DD-PBE0 on HSE06 geometries run on wurtzite gallium nitride (P63mc, #186), iron at the gallium position paired with oxygen at the nitrogen position, charge +1, spin 5/2, about Cs symmetry, nucleus: Ga with 4 N at 1.94 to 1.96 Å, 3.18 Å from the atom with the most spin, mean of 2 alike finished: nuclear quadrupole coupling constant (NQCC) of gallium-69 = 6.64 MHz, net spin within the atom's Voronoi cell = 0.011 electrons
HSE06 hybrid DFT run on β-gallium oxide, rhenium at the gallium position, charge +1, spin 3/2, on the Ga site with 6 O at a mean 2.00 Å, about Cs symmetry, nucleus: Ga with 6 O at 1.91 to 2.13 Å, 3.11 Å from the atom with the most spin, mean of 2 alike finished: nuclear quadrupole coupling constant (NQCC) of gallium-69 = 10.7 MHz, asymmetry parameter η = 0.34, net spin within the atom's Voronoi cell = 0.010 electrons, spin-up minus spin-down s occupation in the atom's PAW sphere = 0.008 electrons, p-orbital spin population in the atom's PAW sphere = 0.004 electrons, d-orbital spin population in the atom's PAW sphere = 0.001 electrons